First-principles data

Formula; Space group; Functional; Remark; Result
β-AlH3; -; revPBE+D3(BJ); -; "shear modulus (Hill average) 33.24 GPa; Young's modulus (Hill average) 75.12 GPa; elastic constant C11 71.34 GPa; elastic constant C12 15.09 GPa; elastic constant C44 37.16 GPa"
rhombohedral scandium indium oxide (Sc3InO6); #146; DFT-PBE; -; "shear modulus (Hill average) 73.85 GPa; Young's modulus (Hill average) 193.2 GPa; highest zone-centre vibration of the computed cell 613.0 cm⁻¹; energy of mixing from In2O3 and Sc2O3 in the R-3c structure 11.90 meV/atom; Poisson's ratio (Hill average) 0.308; longitudinal speed of sound in a polycrystal 7.532 km/s"
monoclinic TiSn3S4Te3Se; #8; PET-OMAD-S (machine-learned potential); -; "shear modulus (Hill average) 16.34 GPa; Young's modulus (Hill average) 41.85 GPa; highest zone-centre vibration of the computed cell 317.2 cm⁻¹; energy of mixing from TiSn3S4Te4 and TiSn3S4Se4 in the C2/m structure 7.433 meV/atom; Poisson's ratio (Hill average) 0.280; longitudinal speed of sound in a polycrystal 3.176 km/s"
rhombohedral ordered Sn0.3Si0.2Ge0.5; #160; PET-MAD-S 1.6 (machine-learned potential); -; "shear modulus (Hill average) 31.04 GPa; Young's modulus (Hill average) 78.76 GPa; elastic constant C11 102.1 GPa; elastic constant C12 37.56 GPa; elastic constant C13 29.98 GPa; elastic constant C33 111.8 GPa"
MnCoSb4; P2/m; SevenNet-l3i5 (machine-learned potential); -; "shear modulus (Hill average) 25.46 GPa; Young's modulus (Hill average) 66.57 GPa"
monoclinic Cu4BiSb3S8; #6; PET-OMAD-S (machine-learned potential); -; "shear modulus (Hill average) 26.82 GPa; Young's modulus (Hill average) 69.82 GPa; highest zone-centre vibration of the computed cell 338.0 cm⁻¹; energy of mixing from CuBiS2 and CuSbS2 in the Pnma structure 1.065 meV/atom; Poisson's ratio (Hill average) 0.301; longitudinal speed of sound in a polycrystal 4.123 km/s"
triclinic H2Zn4AsPO10; #1; MACE-MPA-0 (machine-learned potential); -; "shear modulus (Hill average) 27.39 GPa; Young's modulus (Hill average) 70.52 GPa; highest zone-centre vibration of the computed cell 3494 cm⁻¹; energy of mixing from HZn2PO5 and HZn2AsO5 in the P-1 structure 0.923 meV/atom; Poisson's ratio (Hill average) 0.287; longitudinal speed of sound in a polycrystal 4.719 km/s"
Sn2GeSiO8; Imm2; MACE-MPA-0 (machine-learned potential); -; "shear modulus (Hill average) 94.01 GPa; Young's modulus (Hill average) 242.3 GPa"
monoclinic indium aluminum nitride (InAl5N6); #8; PET-MAD-S 1.6 (machine-learned potential); -; "shear modulus (Hill average) 112.0 GPa; Young's modulus (Hill average) 280.2 GPa"
rhombohedral GaAl4P2Sb3; #160; DFT-PBEsol; -; "shear modulus (Hill average) 34.09 GPa; Young's modulus (Hill average) 86.64 GPa; elastic constant C11 113.5 GPa; elastic constant C12 39.15 GPa; elastic constant C13 33.94 GPa"
rhombohedral ScLaBiFeO6; #146; CHGNet 0.3.0 (machine-learned potential); not the ground state; "shear modulus (Hill average) 45.15 GPa; Young's modulus (Hill average) 117.5 GPa; elastic constant C11 200.6 GPa; elastic constant C12 105.1 GPa; elastic constant C13 64.55 GPa; elastic constant C33 99.64 GPa"
AlGaP2O8; C2; DFT-PBEsol; -; "shear modulus (Hill average) 25.31 GPa; Young's modulus (Hill average) 47.08 GPa; energy of mixing from GaPO4 and AlPO4 in the C2221 structure 0.494 meV/atom; Poisson's ratio (Hill average) -0.070; longitudinal speed of sound in a polycrystal 4.194 km/s; transverse speed of sound in a polycrystal 3.061 km/s"